r²SCAN gives MgHgBi [Pnma] a formation energy of -0.08 eV per atom. r²SCAN gives Na2AlH5 [C2/c, monoclinic] a formation energy of -0.22 eV per atom. r2SCAN+rVV10 predicts that cadmium iodate [Cc, monoclinic] has a formation energy of -0.63 eV per atom. r²SCAN gives NbZnB [Cmcm] a formation energy of -0.42 eV per atom.